Calculated properties

| Formula | Symmetry | Case | Method | Remark | Result |
|---|---|---|---|---|---|
| InGaZnO4 | P2/m, monoclinic | pair made of a Zn-on-Ga antisite defect and substitutional W on the In site, Ga and Zn ordered in rows, charge 0, spin 1, on the In site with 6 O at a mean 2.19 Å, about Cs symmetry, nucleus: W with 6 O at 2.02 to 2.14 Å, part of the defect and with the most spin | HSE | transition-metal guests' couplings missed their lab check; sensitive to the k-mesh; much of the isotropic part may be the PAW potential's error; the PAW potential made test molecules' isotropic parts too large; rough, as it's sensitive to the k-mesh; the orbital term is left out, and may be large; the isotropic part lacks core polarization; in a test radical the isotropic part was over 25% off the all-electron value | ¹⁸³W hyperfine tensor principal value of smallest magnitude -60.4 MHz; ¹⁸³W hyperfine tensor principal value of intermediate magnitude -105 MHz; ¹⁸³W hyperfine coupling Azz (principal component with the largest absolute value) -115 MHz |
| Ti vacancy in a stack of amorphous ZrO2 between TiN(001) electrodes with 5.2 more O per nm² | - | electrode termination layer at interface 1, bonded to 5 N and 1 O atoms, sheet density 8.6×10¹³/cm² | r²SCAN | one site in one model; includes another atom's leaving its site; includes a wider rearrangement of the stack; another form of the defect shifts it differently; only its sign was checked against measurements | electron Schottky barrier shift (positive if the effective work function rises) 0.02 eV |